[PBEsol on HSE06 geometries] wurtzite gallium nitride in P6_3mc, Ga on the N site, charge +3, spin 1/2, about Cs symmetry, nucleus: Ga with 3 N at 1.88 to 1.93 Å and 1 Ga at 2.38 Å, 2.38 Å from the atom with the most spin (remark: this charge is never the stable one): e²qQ/h for ⁶⁹Ga = 50.9 MHz, N↑ − N↓ in the atom's Voronoi cell = 0.101 electrons